Y3Mg3Ir2Ag (P-62m) was studied in r2SCAN, where its density of states at the Fermi level equals 0.64 per eV per atom. Within r2SCAN, hexagonal YHf2Cu6 (P6/mmm) is found to have a density of states at the Fermi level of 0.59 per eV per atom. Within r2SCAN, Ba6RhPdAu (P-31c) is found to have a density of states at the Fermi level of 0.60 per eV per atom. hexagonal ZrNiPdAl (P6_3mc) was studied in r2SCAN, where its density of states at the Fermi level equals 0.70 per eV per atom. Hf6NiP2 (P-62m) was studied in r2SCAN, where its density of states at the Fermi level equals 0.63 per eV per atom. Within r2SCAN, tetragonal Pr6Fe13Tl (I4/mcm) is found to have a density of states at the Fermi level of 0.76 per eV per atom. cubic FeAl12 (Im-3) was studied in r2SCAN, where its density of states at the Fermi level equals 0.21 per eV per atom. Ti3Fe4P4 (Immm) was studied in r2SCAN, where its density of states at the Fermi level equals 0.57 per eV per atom. Within r2SCAN, trigonal BaSi2 (P-3m1) is found to have a density of states at the Fermi level of 0.28 per eV per atom. La3Au2Zn2Ge4 (Immm) was studied in r2SCAN, where its density of states at the Fermi level equals 0.41 per eV per atom. Within r2SCAN, tetragonal ZrAl (P4/mmm) is found to have a density of states at the Fermi level of 0.68 per eV per atom. CaLaPd5Ga2 (P4/mmm) was studied in r2SCAN, where its density of states at the Fermi level equals 0.31 per eV per atom. tetragonal CoRh5Ga4 (P4/mmm) was studied in r2SCAN, where its density of states at the Fermi level equals 0.23 per eV per atom. tetragonal Cu3GeO4 (I-42m) was studied in r2SCAN+U, where its density of states at the Fermi level equals 0.18 per eV per atom. Within r2SCAN, TiP-type ZrAs is found to have a density of states at the Fermi level of 0.34 per eV per atom. Within r2SCAN, Mn2FeAs2 (Ibam) is found to have a density of states at the Fermi level of 0.21 per eV per atom. Ca5Au2Sb (I4/mcm) was studied in r2SCAN, where its density of states at the Fermi level equals 0.48 per eV per atom. monoclinic Ag2GaAl3 (P2_1/m) was studied in r2SCAN, where its density of states at the Fermi level equals 0.26 per eV per atom. cubic HfZrRuIr (F-43m) was studied in r2SCAN, where its density of states at the Fermi level equals 0.53 per eV per atom. Within r2SCAN+rVV10, monoclinic Cr2VTe6 (C2/m) is found to have a density of states at the Fermi level of 0.37 per eV per atom. Within r2SCAN, orthorhombic TiCo6Ga5 (Cmmm) is found to have a density of states at the Fermi level of 0.28 per eV per atom. Within r2SCAN, trigonal LiBaHgF6 (P312) is found to have a density of states at the Fermi level of 0.79 per eV per atom. Within r2SCAN, TiTa2Mo (P4/mmm) is found to have a density of states at the Fermi level of 1.12 per eV per atom. bcc Pd was studied in r2SCAN, where its density of states at the Fermi level equals 1.23 per eV per atom. Within r2SCAN, tetragonal PrNiSb2 (P4/nmm) is found to have a density of states at the Fermi level of 0.57 per eV per atom. Within r2SCAN, ScZrCu (C2/m) is found to have a density of states at the Fermi level of 0.78 per eV per atom. Within r2SCAN, triclinic V2Ni4Pt3 (P-1) is found to have a density of states at the Fermi level of 1.01 per eV per atom. Within r2SCAN, ScCu2Zn (P63/mmc) is found to have a density of states at the Fermi level of 0.61 per eV per atom. Within r2SCAN, tetragonal Hf2ZrSi2 (P4/mbm) is found to have a density of states at the Fermi level of 0.68 per eV per atom. Within r2SCAN, monoclinic Ba2Pd2Zn (C2/c) is found to have a density of states at the Fermi level of 0.61 per eV per atom. Within r2SCAN, orthorhombic La3Mg3Zn8 (Immm) is found to have a density of states at the Fermi level of 0.62 per eV per atom. tetragonal Sr2CuH6 (I4/mmm) was studied in r2SCAN, where its density of states at the Fermi level equals 0.12 per eV per atom.